## rhombohedral Ca2CdTeO6 (R3, #146)
DFT-r2SCAN results
V/N: 13 A^3/atom

## orthorhombic Ta4CN3 (Pmm2, #25)
MACE-MPA-0 (machine-learned potential) results
V/N: 11 A^3/atom

## Ti3VCN3 (R3m)
GFN1-xTB (tight binding) results
V/N: 9 A^3/atom

## Rh3As2 (P-4m2)
optPBE-vdW results
V/N: 16 A^3/atom